Calculated properties

CsTi3GaSb4 [P6/mmm] was studied in HSE06, where its calculated band-gap energy equals 0.00 eV.
hexagonal Rb5NaAl3O12B3 [No. 174] was studied in r2SCAN, where its calculated band-gap energy equals 3.29 eV.
MgMn3Mo4O16 [P2] was studied in r²SCAN+U, where its calculated band-gap energy equals 1.75 eV.
trigonal SnIn2Rh2 [No. 164] was studied in r2SCAN, where its calculated band-gap energy equals 0.00 eV.
Within HSE06, orthorhombic Ga3LaBaO7 [No. 35] is found to have a calculated band-gap energy of 5.12 eV.
When SnO (P4/nmm) is measured, the band gap is 0.7 eV (indirect, optical absorption). α-SnO [P4/nmm] was studied in HSE06, where its calculated band-gap energy equals 0.27 eV.
As measured, In (phase not stated) has a band gap of 0 eV (a metal, no gap). In [Pmmm] was studied in r²SCAN+rVV10, where its calculated band-gap energy equals 0.00 eV.
Within HSE06, CsRbSi2Te4 [Fmm2] is found to have a calculated band-gap energy of 2.41 eV.
As measured, Sb2O5 (phase not stated) has a band gap of 3.0 eV (anodic passive film on the metal). Within HSE06, Sb2O5 [C2221] is found to have a calculated band-gap energy of 3.29 eV.
Within HSE06, orthorhombic Sr3Cl2F4 [No. 38] is found to have a calculated band-gap energy of 7.17 eV.
orthorhombic OsRuSi4 [No. 64] was studied in HSE06, where its calculated band-gap energy equals 1.39 eV.
Within HSE06, Cu6MnHfSb6F42 [P-1] is found to have a calculated band-gap energy of 0.00 eV.
Within HSE06, orthorhombic CsSi13P3 [No. 59] is found to have a calculated band-gap energy of 0.95 eV.
Within r2SCAN, tetragonal CdCa11O12 [No. 123] is found to have a calculated band-gap energy of 3.02 eV.
tetragonal CuRuTi2 [No. 123] was studied in r2SCAN, where its calculated band-gap energy equals 0.00 eV.
Measurements on Ag0.5In0.5ZnS2 (alloy) find an optical gap of 1.95 eV (solid solution of ZnS and AgInS2). Within an optimally tuned hybrid with spin-orbit coupling, tetragonal InZn2AgS4 [No. 82] is found to have a calculated band-gap energy of 2.53 eV.
Within HSE06+D3, trigonal W4Sb3As3Se8 [No. 143] (spin-unpolarized) is found to have a calculated band-gap energy of 0.79 eV.
Within r2SCAN, Mg7Ti10N18 [C2] is found to have a calculated band-gap energy of 0.68 eV.
TlVO3 [Pbcm] was studied in r²SCAN+U, where its calculated band-gap energy equals 3.13 eV.
LiMgBN2 [I-4m2] was studied in HSE06, where its calculated band-gap energy equals 3.85 eV.
Within HSE06, cubic MgSeO4·3H2O [No. 198] is found to have a calculated band-gap energy of 6.14 eV.
Within HSE06, Li4ZnGa2SnO8 [P43212] is found to have a calculated band-gap energy of 5.00 eV.
Within r2SCAN, orthorhombic AlGaBeO4 [No. 74] is found to have a calculated band-gap energy of 5.70 eV.
rhombohedral W2O9B2 [No. 167] was studied in DD-r²SCANH with spin-orbit coupling, where its calculated band-gap energy equals 3.93 eV.